First-principles data

The reaction O-Zr(NMe2)3* + N2H4 → O-Zr(NMe2)2(NHNH2)* + HNMe2 (co-reactant's ligand exchange; following O-H* + Zr(NMe2)4 → O-Zr(NMe2)3* + HNMe2; the grafted Zr is bonded to one O and one OH of the surface) on low-cristobalite SiO2(101) carrying 4.9 single (Q³) SiOH groups per 100 Å² (lateral cell size 1.63 nm²) was studied in RPBE//r2SCAN+rVV10 (remark: r2SCAN+rVV10 missed its lab check on barriers; a barrierless path may exist; the starting surface has a lower form), where its Ea (from the adsorbed state) equals 0.67 eV and its energy of the activated complex with the isolated reactants taken as zero equals 0.67 eV.

The etch step (*N)2(*NH)SiF + HF(g) → (*N)2SiF2···*NH2 (HF adding across the Si-N back bond (to *NH), with a neighbouring group of the surface as the proton's relay) on β-Si3N4(0001) with OH and NH coverages of 6.0 and 6.0 nm⁻² (1.50 nm² slab model) was studied in RPBE//r2SCAN+rVV10 (remark: r2SCAN+rVV10 missed its lab check on barriers; the surface is metastable, as it has a lower form), where its energy barrier from the adsorbed reactants to the transition state equals 1.42 eV.

Within r2SCAN+rVV10, the etch step Cl(g) → Cl (on its neighbour Si), with none of the surface's bonds parted (the first reaction of Cl• near the Si-Si back bond of (*Si)2(*SiCl)SiCl; doped with As; As in place of a subsurface Si, two bonds from the site) on Si(100)-(2×1) slab fully Cl-capped at the dimers, one Cl per dimer atom (A = 1.18 nm² per surface cell) (remark: this method missed its lab check on barriers; a lower path may exist; another bond may react more easily; semilocal DFT tends to lower or remove radicals' barriers; the etchant has already bound at the start; the saddle may be that of another motion) is found to have an ETS − EIS of 0.02 eV.

The etch step (*Ge)SiH2F + HF(g) → *GeH + SiH2F2(g) (HF breaking the last Si-Ge back bond) on H-terminated Ge(111) (one H per surface Ge atom) (1.25 nm² slab model) was studied in RPBE//r2SCAN+rVV10 (remark: r2SCAN+rVV10 missed its lab check on barriers), where its energy barrier from the adsorbed reactants to the transition state equals 1.41 eV, its transition-state energy minus the sum of the isolated reactant energies equals 1.36 eV and its reverse activation energy relative to the adsorbed products equals 2.50 eV.